First-principles data

An O atom (bonded to 1 In, 1 Ga and 1 Zn; 2.73 Å from the defect) at an O vacancy holding two H (charge +2; as one H on metal and a hydroxyl; the missing O was bonded to 3 In and 1 Zn; nearest metals In at 1.8 Å, Zn at 2.0 Å, In at 2.4 Å, In at 2.6 Å and Ga at 3.5 Å) in InGaZnO4 (amorphous) was studied in DFT-r2SCAN (remark: not checked against measurements; a learned potential made the glass; includes a lasting rearrangement of the glass; without the cell's charged background, about 0.2 eV higher per unit of positive charge; with the core hole its sign may differ), where its initial-state O 1s core-level shift (CLS) from the mean O binding energy in the defect-free film equals 0.07 eV and its defect-induced initial-state shift in the O 1s binding energy of the same atom equals 0.14 eV.